First-principles data

| crystal | symmetry | system | functional | remark | result |
|---|---|---|---|---|---|
| near-interface H interstitial at Al2O3 on In0.5Ga0.5As(110) | - | 0.1 Å into the In0.5Ga0.5As from interface 2, the lower (110) face of In0.5Ga0.5As against Al2O3, bonded to 1 As at charge +1, bonded to 1 Ga at charge -1, Fermi level at the VBM of In0.5Ga0.5As, against H2 molecules | HISS | one site in one model; its depth differs with its charge; not checked against measurements | E_form(q = +1) -0.25 eV |
| Al2O3 (amorphous, 7.2 surface F per nm²) | - | W atom (bonded to 6 C) of intact adsorbed W(CO)6, adsorbed at a surface density of 0.90 × 10¹⁴ per cm² | r2SCAN ΔSCF on r2SCAN+rVV10 geometries | its lab check passed, but had no case like this; one small patch, and a learned potential made the glass; the surface is metastable, as it has a lower form; its calibration, in a metal, may not carry over; less sure for a transition metal in a compound | binding energy Eb of the tungsten 4f7/2 level with respect to the vacuum level of the surface without adsorbates (calibrated to one measured line) 38.56 eV |
| GaSb (space group F-43m) doped with C to 1.1×10²¹ cm⁻³ (6.25% substitution of Ga) | - | periodic neutral dopants, pristine r2SCAN+rVV10 cell | DFT (r2SCAN) | not checked against measurements | calculated band gap change due to dopant-induced lattice strain alone 0.190 eV |
| near-interface Ge dangling bond with three Ge back-bonds at SiO2/Ge(001) | - | 0.7 Å into the Ge from interface 1, total charge 0, reaction: Ge• + HF → Ge-F + H | DFT (r2SCAN) | one path at one site in one model; an end point may not be fully relaxed; not checked against measurements | asymptotic reaction energy (separated reactants to separated products) 1.31 eV |
| a Si vacancy near the interface of SiO2 on relaxed Si0.25Ge0.75(001) | - | 1.0 Å into the Si0.25Ge0.75 from interface 1, at a site bonded to 1 Ge + 1 O + 2 Si | hybrid DFT (HSE06) | one site in one model; one charge is only metastable; a nearby site is lower; a lower state of another sort isn't counted; includes a wider rearrangement of the stack; its rebonding leaves an atom further out short of a bond; this method missed its lab check | ε_vert(+1→0) − E_VBM(Si0.25Ge0.75) 0.08 eV; reorganization energy in the final charge state, q = +1 → 0 0.45 eV; ΔQ between the relaxed geometries of charge states +1 and 0 5.4 amu^½ Å |
| cubic Y2O3 | Ia-3 | oxygen interstitial (O_i), M_tot = 0 μ_B at q = 0, M_tot = 1 μ_B at q = -1, metastable state at q = 0 | hybrid DFT (HSE06) | a lower electronic state was found; one charge is never the lowest (negative U); one vibration describes it poorly; from an extrapolated curve; such values missed their lab check | dimensionless Huang–Rhys coupling constant S for the defect relaxing in charge state -1 from its charge 0 geometry 140 |
| aqueous [Ce(C3H6NO2)(H2O)6]²⁺ | - | distorted dodecahedral, doublet, ligand bound by 2 carboxyl O; ligand, in any protonation state: β-alaninate | B3LYP-D4/C-PCM with no outer waters | - | maximum harmonic vibrational wavenumber 3838 cm^-1 |
| rutile TiO2 | P42/mnm | Mo on Ti's site, charge 0, spin 1, about C2h symmetry, nucleus: O with 2 Ti at 1.96 to 1.97 Å and 1 Mo at 1.99 Å, 1.99 Å from the atom with the most spin, mean of 2 alike | hybrid DFT (HSE06) | - | Np↑ − Np↓ in the atom's PAW sphere -0.003 electrons |
| InAl3As4 | P-43m | iridium on the aluminum site (Ir_Al), ordered phase of the alloy | hybrid DFT (HSE06) | - | shortest Ir–As separation, defect charge +2 2.37 Å; displacement of Ir from the lattice site in charge state +2 0.01 Å; shortest Ir–As separation, defect charge +1 2.40 Å; displacement of Ir from the lattice site in charge state +1 0.02 Å; shortest Ir–As separation, defect charge 0 2.40 Å; displacement of Ir from the lattice site in charge state 0 0.11 Å |
| clean Al(111) | - | band of the Al-N stretch of N bonded to Al and two C (mixed with the symmetric N-C stretch of CH3 bonded to N; one mode per cell) at the reacting site after the step Hf(NMe2)4 → Hf(NMe2)3* + NMe2*, in-plane cell area of 1.1 nm² | r2SCAN+rVV10 | the product may have lower forms | mean bond distance of the stretching bonds 1.841 Å; Cartesian interatomic force constant along the bond 14.4 eV/Å²; contrib. of named motion to band 62 % |
| CaF2 in its bulk form | Fm-3m | etch reaction CaF2(s) + 2 pyridine(g) → CaF2(py)2(g) (py = pyridine) | rev-vdW-DF2//r2SCAN+rVV10 | only r2SCAN+rVV10 has a lab check's verdict | energy of the overall reaction per atom removed 2.20 eV |
| α-quartz SiO2 | P3221 | Zr on Si's site next to interstitial H, net spin 1 μB at charge 0 and 0 μB at charge -1, in a metastable form at charge -1 | DD-r2SCAN | one charge is never the lowest (negative U); one vibration describes it poorly; such values missed their lab check | dimensionless Huang–Rhys coupling constant S for the defect relaxing in charge state 0 from its charge -1 geometry 70; effective vibrational energy ħΩ of the charge 0 state along the 0/-1 configuration coordinate 45 meV; dimensionless Huang–Rhys coupling constant S for the defect relaxing in charge state -1 from its charge 0 geometry 67; effective vibrational energy ħΩ of the charge -1 state along the 0/-1 configuration coordinate 42 meV; free-to-bound emission linewidth at 0 K (hole capture in charge state -1) 0.54 eV |
| Si0.5Ge0.5(100)-(2×1), with one H on each dimer atom, then modified (added HCl: 3.3 per nm²) | - | recoil ejection of GeHSiCl3 from the surface, kick along the outward normal to the group GeHSiCl3 as a whole, which has 1 Ge-Ge and 1 Ge-Si bonds to the surface and whose Ge lies 3.46 Å below the highest atom, 1.22 nm² cell at 0 K, one trajectory after a recoil of 9.963 eV | r2SCAN molecular dynamics | - | normal kinetic energy of GeHSiCl3 at 18.39 fs 9.16 eV; normal kinetic energy of GeHSiCl3 at 35.99 fs 7.72 eV; normal kinetic energy of GeHSiCl3 at 55.79 fs 6.15 eV; normal kinetic energy of GeHSiCl3 at 90.99 fs 1.14 eV; normal kinetic energy of GeHSiCl3 at 126.19 fs 1.01 eV; normal kinetic energy of GeHSiCl3 at 137.19 fs 2.37 eV |
| Mg occupying W sites at the (211) twin boundary of C11b WSi2 | - | A = 0.85 nm² per solute | DFT (r2SCAN) | not checked against measurements | Rice-Wang change in work of separation per solute atom, solute left in its as-cleaved position (negative if embrittling) -2.04 eV; change in work of separation per unit area (solute left in its as-cleaved position) -0.38 J/m²; segregation energy at the free surface without solute redistribution after cleavage, zero at a substitutional site in bulk WSi2 (negative = segregates) -3.18 eV |
| β-Si3N4 | P63/m | Re on Si's site, charge +2, spin 1/2, about Cs symmetry, nucleus: Si with 4 N at 1.71 to 1.79 Å, 3.17 Å from the atom with the most spin | hybrid DFT (HSE06) | the isotropic part lacks core polarization | ²⁹Si isotropic hyperfine coupling constant -14.5 MHz; anisotropic ²⁹Si hyperfine constant b (A∥ = a + 2b) -1.99 MHz |
| wurtzite AlN | P63mc | O on N's site next to O on N's site, charge +1, spin 1/2, about Cs symmetry, nucleus: O with 4 Al at 1.87 to 2.00 Å, part of the defect, 2.0 Å from the atom with the most spin, mean of 2 alike | r2SCAN on HSE06 geometries | this charge is never the stable one; in a test radical the isotropic part was over 25% off the all-electron value | ¹⁷O isotropic hyperfine coupling constant -178 MHz; electron–nuclear dipolar coupling constant T for ¹⁷O (A∥ = A_iso + 2T) -9.46 MHz |
| Al3Ir | P6_3/mmc | freestanding (10-10) thin film (t = 1.2 nm), 10 atomic layers thick, Al-terminated top and bottom, current in the [1-210] direction at 300 K | PBEsol on rescaled r2SCAN geometries | not checked against measurements; partly reconstructed from the ideal cut | ballistic conductance per unit width 5.50 G₀/nm; ballistic Landauer conductance per cross-sectional area G/A 0.355 ×10¹⁵ S/m²; ratio of ballistic conductance per cross-sectional area to that of the bulk 1.32; electrical conductivity normalized to the bulk value for the same constant relaxation time 1.11 |
| amorphous In-Ga oxide (In:Ga = 1:2) | - | O atom (bonded to 3 Ga at 1.87 to 2.02 Å), defect-free, quenched sample 6 | r2SCAN with semicore states | such values missed their lab check; a learned potential made the glass | oxygen-17 quadrupolar coupling C_Q 5.35 MHz |
| Pt2Al3 | P-3m1 | freestanding (01-12) thin film (t = 0.85 nm), 12-monolayer film, J ∥ [2-1-10], 300 K | PBEsol + non-self-consistent spin-orbit coupling on rescaled r2SCAN geometries | not checked against measurements | conductance per unit width in the ballistic limit (Fermi energy shifted by -0.2 eV) 5.42 G₀/nm; conductance per unit width in the ballistic limit (Fermi energy shifted by -0.1 eV) 5.43 G₀/nm; conductance per unit width in the ballistic limit (Fermi energy shifted by +0.1 eV) 5.15 G₀/nm; conductance per unit width in the ballistic limit (Fermi energy shifted by +0.2 eV) 4.34 G₀/nm |
| fluorinated w-ZnO(10-10), 11.9 F nm⁻² | - | surface Zn atom (bonded to 2 F and O, and to Cl of the adsorbate; 1.4 Å below the adsorbate-free surface's top heavy atom) beside intact adsorbed HfCl4, adsorbed at a surface density of 0.75 × 10¹⁴ per cm² | HSE06 ΔSCF on r2SCAN+rVV10 geometries | its lab check passed, but had no case like this; the surface is metastable, as it has a lower form; at best metastable, as a reacted form is lower; a bond of the surface opens | ΔBE(Zn 2p3/2) vs. the substrate peak 1.27 eV |
| gaseous SiH3(NEt2) | - | name: (diethylamino)silane | binary-encounter-Bethe (BEB) theory on G0W0 levels//ωB97X-D3(BJ) | not checked against measurements | electron-impact total ionization cross section (TICS) at 10 eV 0.215 Å²; electron-impact total ionization cross section (TICS) at 12 eV 0.540 Å²; electron-impact total ionization cross section (TICS) at 15 eV 2.40 Å²; electron-impact total ionization cross section (TICS) at 20 eV 6.71 Å²; electron-impact total ionization cross section (TICS) at 30 eV 12.9 Å²; electron-impact total ionization cross section (TICS) at 50 eV 17.7 Å² |
| Si:Ti (Fd-3m, 3.12 at.% substitutional, N_Ti = 1.5×10²¹ cm⁻³) | - | non-SOC calculation, ordered array of neutral impurities, host at its undoped r2SCAN lattice constants | LAK on r2SCAN geometries | not checked against measurements | mean energy of the Ti d level in the valence band (above the valence band edge) -0.49 eV; bottom of the Ti d level in the valence band (above the valence band edge) -1.25 eV; top of the Ti d level in the valence band (above the valence band edge) -0.070 eV; filling of the Ti d level in the valence band 100 %; share on Ti of the Ti d level in the valence band 34 % |
| zinc-blende GaAs | F-43m | arsenic-on-gallium antisite defect paired with a hydrogen interstitial defect (As_Ga–H_i), charge 0, spin 1/2, about C3v symmetry, nucleus: Ga with 4 As at 2.44 to 2.46 Å and 1 H at 2.62 Å, 2.46 Å from the atom with the most spin, mean of 3 alike | DD-PBE0 on HSE06 geometries | this charge is never the stable one; the isotropic part lacks core polarization | ⁶⁹Ga isotropic hyperfine coupling -21.2 MHz; b(⁶⁹Ga) (axial hf term, A∥ = a + 2b) -0.23 MHz |
| HfO2 (amorphous, 6.7 surface F per nm²) | - | F atom (bonded to Cl; F-Cl 1.70 Å) of intact adsorbed ClF3, adsorbed at a surface density of 0.84 × 10¹⁴ per cm² | r2SCAN ΔSCF on r2SCAN+rVV10 geometries | not checked against measurements; one small patch, and a learned potential made the glass; the surface is metastable, as it has a lower form; partly dissociated, with a bond stretched by over 18%; at best metastable, as a reacted form is lower; less sure, as electrons probably drifted into a level that the hole pulls down | EB(F 1s) − EB(F 1s of gaseous ClF3, site bonded to Cl at 1.61 Å) -4.32 eV; final-state (screening) part of the F 1s shift (relative to F bonded to Cl in gaseous ClF3, 1.61 Å from its heavy neighbour) -2.50 eV |